Within r²SCAN, AgSnO(PO4) (C2/c) is found to have a phosphorus 3p occupation number per atom of 1.1, a centroid of the occupied P 3p PDOS (E_VBM = 0) of -6.52 eV, an oxygen 2p occupation number per atom of 5.0 and a centroid of the occupied O 2p PDOS (E_VBM = 0) of -4.07 eV.
Within r²SCAN, Tl4PbU3O12 (Im-3m) is found to have a lead 6p occupation number per atom of 0.9, a centroid of the occupied Pb 6p PDOS (E_VBM = 0) of -3.80 eV, a uranium 6d occupation number per atom of 1.8, a centroid of the occupied U 6d PDOS (E_VBM = 0) of -3.78 eV, a uranium 5f occupation number per atom of 2.5 and a centroid of the occupied U 5f PDOS (E_VBM = 0) of -2.16 eV.